DFT results

Q: What does GGA-PBEsol give for intermetallic Rh3NiGa2 (space group P-3m1)?
A: The cell volume per atom is 13.0 Å³/atom.

Task: estimate the PET-OMat-S (machine-learned potential) result for barium calcium chloride (Ba2CaCl6) (space group P-62m).
Answer: cell volume per atom 27.5 Å³/atom

Task: estimate the optB88-vdW result for intermetallic TiCuZnAl (space group Pmmm).
Answer: cell volume per atom 14.6 Å³/atom

Task: estimate the MACE-MPA-0 (machine-learned potential) result for intermetallic Ba2Au2Sn (space group Immm) ((100) in-plane biaxial strain of -1.5%).
Answer: cell volume per atom 30.9 Å³/atom

Task: estimate the r²SCAN result for magnesium cadmium palladium silicide (MgCd3Pd6Si2) (space group R3m).
Answer: cell volume per atom 16.3 Å³/atom

Task: estimate the PET-OMat-S (machine-learned potential) result for LaBi2O4Cl (space group P4/mmm).
Answer: cell volume per atom 18.4 Å³/atom

Q: What does HSE give for intermetallic LaCu2Hg2 (space group Fmmm)?
A: The cell volume per atom is 21.5 Å³/atom.

Q: What does r²SCAN give for tin cadmium mercury telluride (Sn3Cd2HgTe6) (space group P3m1)?
A: The cell volume per atom is 40.2 Å³/atom.

Task: estimate the PET-MAD-S 1.6 (machine-learned potential) result for Sc3SiTe2 (space group C2/m).
Answer: cell volume per atom 24.1 Å³/atom

Task: estimate the GGA-PBEsol result for Sr2NiAu3Zn4 (space group Amm2).
Answer: cell volume per atom 19.9 Å³/atom

Task: estimate the GGA-PBEsol result for CuAg2In (space group I4/mmm).
Answer: cell volume per atom 16.4 Å³/atom

Task: estimate the PET-OMAD-S (machine-learned potential) result for intermetallic SrPd2Au (space group R-3m).
Answer: cell volume per atom 22.2 Å³/atom